rhombohedral Rb2ScAgF6 (rubidium scandium silver fluoride) (R-3) was studied in DD-r2SCANH, where its calculated widest DOS gap near the Fermi level EF equals 8.142 eV and its calculated E_LUMO − E_HOMO equals 8.142 eV.

Within mTASK, a Cu atom occupying a B lattice site in c-boron nitride (1 in 27) is found to have a calculated widest DOS gap near the Fermi level EF of 3.877 eV and a calculated E_LUMO − E_HOMO of 0.000 eV. Experiment gives undoped BN (cubic (zincblende), F-43m) a band gap of 6.0 eV (indirect).

Within r2SCAN+D3(BJ), tetragonal BeAl2Te4 (beryllium aluminum telluride) (I-4) is found to have a calculated widest DOS gap near the Fermi level EF of 2.091 eV and a calculated E_LUMO − E_HOMO of 2.091 eV.

Fe substituting for Mg in MgC2 (P42/mnm) (1 in 16) was studied in r2SCAN+rVV10, where its calculated widest DOS gap near the Fermi level EF equals 1.280 eV and its calculated E_LUMO − E_HOMO equals 1.280 eV.